Simulation summary

DyIr3B2 in P6/mmm
functional: r2SCAN
field gradient Vzz (Ir): 16.4 ×10²¹ V/m²
field gradient's asymmetry (Ir): 0.47
quadrupole coupling size (Ir): 323 MHz
highest NQR line (Ir): 167 MHz
field gradient Vzz (B): -0.31 ×10²¹ V/m²